First-principles data

ordered Cd0.5Zn0.5O (P4/mmm, No. 123) by PBEsol → electronic density of states near the Fermi level (within about 0.2 eV) 0.045 states/eV per atom
MoGeSi (I4mm, No. 107) by WC → electronic density of states near the Fermi level (within about 0.2 eV) 0.117 states/eV per atom
CoRhAl4 (R-3m, No. 166) by WC → electronic density of states near the Fermi level (within about 0.2 eV) 0.500 states/eV per atom
ε-Au3In by revPBE → electronic density of states near the Fermi level (within about 0.2 eV) 0.310 states/eV per atom